Within DFT (r2SCAN), Gd7Ni2Te2 (Imm2) is found to have an enthalpy of formation of -0.70 eV atom⁻¹. KInTe$_2$ (I$\bar{4}$2d) was studied in r²SCAN+rVV10, where its net magnetic moment μ equals 0.00 μB/atom. Within r²SCAN+U, CuPO$_3$F (copper monofluorophosphate) (P2$_1$/c) is found to have a volumetric mass density of 3.33 g cm⁻³ and an E$_{hull}$ (compound itself excluded from the hull) of 26 meV per atom. Li$_2$NiMn(PO$_4$)$_2$ (P2$_1$/m) was studied in r²SCAN+U, where its volumetric mass density equals 3.66 g cm⁻³ and its E$_{hull}$ (compound itself excluded from the hull) equals 4 meV per atom. Within DFT (r2SCAN), MoPt$_2$Si$_3$ (Pmc2$_1$) is found to have a volumetric mass density of 10.73 g cm⁻³, an E$_{hull}$ (compound itself excluded from the hull) of -13 meV per atom, a cohesive energy (E$_{coh}$) of 5.81 eV atom⁻¹ and a total density of states (TDOS) at E$_F$ of 0.18 per eV per atom. TiPd$_2$Al$_3$ (P4/mmm) was studied in r²SCAN, from the optical spectrum, where its free-carrier plasma energy equals 4.43 eV. Within DFT (r2SCAN), La$_2$Cu$_2$In (P4/mbm) is found to have a second-largest principal plasma energy ħω_p as a fraction of the largest of 0.77, a solar absorptance of a flat surface of 42 %, a luminous transmittance in daylight (10 nm film) of 28 %, a −ε$_1$/ε$_2$ at 633 nm of 0.07, a reflectance (633 nm) of 52 % and a reflectance contrast between polarisations at 633 nm of 6 points. A (001)-oriented surface of Ba$_4$BiS$_2$ (Cmcm) was studied in DFT (r2SCAN), where its work function equals 2.53 eV. Within hybrid DFT (HSE06), In$_2$S$_5$ (C2/m) is found to have a computed VBM–CBM gap of 1.79 eV. Within DFT (r2SCAN), a (102)-oriented surface of Fe$_3$AlSi$_2$ (P4/mmm) (treated as non-magnetic) is found to have a surface formation energy of 2.76 J m⁻². A (103)-oriented surface of HfCuSiAs (P4/nmm) was studied in DFT (r2SCAN), where its work function equals 4.33 eV. Within Meep, on r²SCAN+U with the gap of HSE06, Ca3YMn3O3(BO3)4 (Pm) is found to have a wire-grid polarizer extinction ratio at 193 nm of 5.5 dB and a 193 nm transmittance as a wire-grid polarizer of 69 %. Within Boltzmann equation in r²SCAN+U, Ca$_2$CuO$_3$ (dicalcium cuprate) (Immm) is found to have a κ$_C$/(κ$_P$ + κ$_C$) at T = 300 K (r2SCAN+U phonon BTE) of 3.74 % and an average phonon linewidth-to-frequency ratio at 300 K from the Boltzmann transport equation with r2SCAN+U of 2.09 %. Within DFT (r2SCAN), Ta4CN (C2/m) is found to have a rigidity modulus of 139 GPa and an elastic modulus of 358 GPa. K2LiInF6 (Fm-3m) was studied in DFT (r2SCAN), where its computed direct gap E$_g$^dir equals 6.54 eV. Within Boltzmann equation in r²SCAN, with Mg's mass set to 40.1, CaMgGeO$_4$ (Pnma) (temperature: 300, mass of: Mg, mass: 40.1) is found to have a coherence fraction κ$_C$/(κ$_P$ + κ$_C$) at 300 K from r2SCAN BTE calculations with one element's mass modified of 5.77 %, a Γ$_{4ph}$/Γ$_{total}$ of heat-carrying phonons at 300 K (r2SCAN, BTE, mass of one element changed) of 3.4 %, a mean free path Λ$_{50}$ at which the normalized cumulative κ$_{lat}$ reaches 0.5 (r²SCAN BTE, one element's mass modified, T = 300 K) of 44.0 nm, a κ$_{ph}$,a (300 K, r2SCAN BTE, modified mass for one atomic species) of 4.79 W/(m K), a r2SCAN lattice thermal conductivity κ$_{lat}$ in the b direction at 300 K from the Boltzmann transport equation with one element's mass altered of 7.07 W/(m K) and a lattice thermal conductivity along the c axis at 300 K (BTE, r2SCAN, one element's mass modified) of 8.00 W/(m K).